First-principles data

Formula & System & Method & Remark & Result \\
\hline
Zr$_2$Al$_2$O$_7$ glass & reaction Al-O + HF → Al-F + H-O of one molecule with one Al-O bond, at one 1.78 Å bond picked as typical, with the attacked Al bonded to 5 O, and the leaving O to 2 Al and 1 Zr at angles of 95° and 136° to the bond & r2SCAN+rVV10 & a learned potential made the glass; the molecule falls apart with no barrier; the attacked bond doesn't fully break & calculated gap of the cell at Γ (in the product) 4.01 eV \\
one Fe atom on free-standing graphene with a six-atom hole (one ring) whose 6 rim atoms each carry one F & - & HSE06+rVV10 on r2SCAN+rVV10 geometries & the same calculation in r2SCAN+rVV10 missed its lab check; a lower state that displaces an atom of the sheet isn't counted & binding energy (at its deepest site, against the free atom, positive if bound) 0.45 eV; energy relative to an adatom on the pristine sheet (at its deepest site) -0.31 eV \\
amorphous organosilicate dielectric (SiCOH) averaging 0.67 methyl groups per silicon atom (simulated as Si$_{27}$C$_{18}$O$_{45}$H$_{54}$) & reaction Si-CH3 + HBr → Si-Br + CH4 of one molecule with one Si-CH3 bond, at one 1.85 Å bond picked as typical, with the attacked Si bonded to 3 O and 1 C, and the leaving C to 3 H and 1 Si at angles of 108°, 112° and 113° to the bond, with the molecule beside it, before it reacts & r2SCAN+rVV10 & the glass is a bond-switching model & distance from the attacked Si to the leaving C 1.85 Å; distance from the attacked Si to the molecule's Br 3.90 Å; distance from the molecule's Br to the transferred H 1.44 Å; distance from the leaving C to the transferred H 4.14 Å \\
amorphous gallium zinc oxide with an atomic Ga:Zn ratio of 1:5 & Zn atom (neighbours O at 1.98, 2.03, 2.06 and 2.08 Å; H at 1.80 Å; nearest metal Zn at 2.86 Å; 1.8 Å from the defect) at interstitial H (charge 0; as H on metal; nearest metals Zn at 1.7 Å, Zn at 1.8 Å, Zn at 3.0 Å, Zn at 3.2 Å and Zn at 3.3 Å) & HSE06 on r2SCAN geometries & a learned potential made the glass; the isotropic part lacks core polarization; this form is never the stable one in HSE06 & isotropic ⁶⁷Zn hyperfine coupling -42.9 MHz; principal ⁶⁷Zn hyperfine value (smallest in size) -29.2 MHz; principal ⁶⁷Zn hyperfine value (middle in size) -46.2 MHz; principal ⁶⁷Zn hyperfine value (largest in size) -53.2 MHz \\